DFT results

* elementary step Rh(CH$_2$CHCH)* + * → Rh* + CH$_2$CHCH* on Rh(111): optB88-vdW//rev-vdW-DF2 (remark: the same calculation in rev-vdW-DF2 missed its lab check) activation energy from the adsorbed reactant 0.58 eV
* (0001)-oriented β-Si$_3$N$_4$ covered by NH$_2$ and NH species at respective areal densities of 6.0 and 6.0 per nm², etch step (*N)2(*NH)SnF + HF(g) + H2O(g) → (*N)2SnF2···*NH2 + H2O(g) (HF adding across the Sn-N back bond (to *NH), with H2O as the proton's relay; Sn in place of the reacting Si atom), A$_{cell}$ = 1.50 nm²: HSE06-D3(BJ)//r2SCAN+rVV10 (remark: not checked against measurements) coadsorption energy E$_{coads}$ of both reactant molecules (negative = bound) -1.28 eV, energy of the separated products relative to the separated reactants -1.06 eV, E(adsorbed products) − E(separated reactants) -1.53 eV, desorption energy E$_{des}$ of the volatile product 0.46 eV
* electron-attachment-induced fragmentation of vapor-phase ReO$_3$Br into ReO$_2$Br⁻ and neutral O: B2GP-PLYP-D3(BJ)//ωB97X-D3(BJ) (remark: not checked against measurements) reaction threshold energy from thermochemistry at 0 K 3.85 eV
* clean Si(001)-2×1 with −3.0% in-plane biaxial strain, reaction Si2H6(g) → SiH3* + SiH3* (dissociative adsorption; the two halves go to facing atoms of two dimer rows) at whichever two nearby dimer atoms give the lowest path (bare Si and bare Si), in-plane supercell area 2.22 nm²: RPBE//r2SCAN+rVV10 (remark: not checked against measurements; a state with two lone dangling bonds may have a lower, spin-polarized form) reaction energy with the separated reactants as the zero of energy, to the product -1.00 eV
* SiH$_3$SiHSiH$_3$* dissociation to SiH$_3$SiH* + SiH$_3$* on Si-terminated MoSi$_2$(112) (tetragonal phase): optB88-vdW//rev-vdW-DF2 (remark: the same calculation in rev-vdW-DF2 missed its lab check; the saddle is mainly another motion than the bond's breaking) activation energy from the adsorbed reactant 0.64 eV
* InSe monolayer, free-standing, with one top-side Se point vacancy and one Rh atom: RPBE on r2SCAN+rVV10 geometries (remark: not checked against measurements; a trap on the path costs more to leave; from below, a trap on the path costs more to leave) energy barrier for penetration through the sheet from above, measured from the landing site 0.92 eV, crossing barrier from the lower face to the upper face, with the landed adatom as initial state 0.11 eV
* amorphous InGaZnO4, Ga atom (bonded to 4 O; 2.85 Å from the defect) at interstitial H (charge -1; as H on metal; nearest metals Ga at 1.6 Å, Zn at 1.8 Å, Ga at 2.9 Å, In at 3.0 Å and Ga at 3.2 Å): r2SCAN (remark: such values missed their lab check; a learned potential made the glass; usually not the lowest form at this charge) NQCC C_Q for Ga-71 -14.0 MHz, electric-field-gradient (EFG) asymmetry η 0.54
* gaseous CoCp(PH3)⁺, cation of: (cyclopentadienyl)(phosphine)cobalt: ωB97M-V//ωB97X-D3(BJ) ground state multiplicity M 4
* layered hexagonal ZnO doped with 41.7 cat% Mg, held flat, stress-free, Zn$_{28}$Mg$_{20}$O$_{48}$ SQS supercell, one configuration: r2SCAN+rVV10 (remark: not checked against measurements) ΔE vs. wurtzite (B4) 24.2 meV per formula unit
* amorphous indium-gallium oxide (1:1 In:Ga), O atom (bonded to 2 In and 1 Ga at 1.85 to 2.22 Å), defect-free quenched configuration #2: HSE06 on r2SCAN geometries (remark: such values missed their lab check; a learned potential made the glass; the sign means little, as η is near 1) ¹⁷O C_Q 2.93 MHz
* zinc-blende InP [F-43m], P on In's site next to Si on In's site, charge +1, Cs symmetry, local vibrational mode: the highest of 10 found about its light atoms, mainly a stretch of P-Si: r2SCAN (remark: the defect has a further local mode, which wasn't calculated; further local modes may be missing) fraction of the mode's kinetic energy localized on the defect's Si atom 0.56, mode KE fraction on one P (2.21 Å from defect Si) 0.39, mode KE fraction on one P (2.29 Å from defect Si) 0.03, tilt of the defect Si atom's oscillation direction away from ⟨111⟩ 12 deg
* Rh$_2$Si [Pnma], (111)-oriented surface, outer planes as cut: Si/Rh/Rh/Si at depths of 0.0/0.1/0.3/0.4 Å, axes: 5.5 × 3.9 × 7.4 Å: r2SCAN+rVV10//rev-vdW-DF2 (remark: not checked against measurements) electron work function 4.74 eV